Calculated properties

orthorhombic Cd1 Cs2 Se8 Sn3 (P2₁2₁2₁, orthorhombic), Ba-on-Cs substitution, site 4a at 0.24 0.18 0.16 | r2SCAN+rVV10 with HSE06 band edges (remark: further charges may be stable) | unpaired-spin count for q = +1 0.00 | unpaired-spin count for q = 0 1
Na4Pt3TiO8 (C2/m), Ti vacancy | r2SCAN with HSE06 band edges | unpaired-spin count for q = -1 3 | unpaired-spin count for q = -2 0.00 | unpaired-spin count for q = -3 1 | unpaired-spin count for q = -4 0.00